Task: estimate the GGA-PBEsol result for the (0001) surface of MoPd<sub>2</sub> in R-3m, No. 166 (t<sub>film</sub> = 6.7 Å).
Answer: γ<sub>surf</sub> 1.37 J/m^2

Q: What does WC give for the (001) surface of La<sub>2</sub>PtAs in Cmcm, No. 63 (t<sub>film</sub> = 8.7 Å)?
A: The density of states within about 0.2 eV of the Fermi energy is 0.657 states/eV per atom.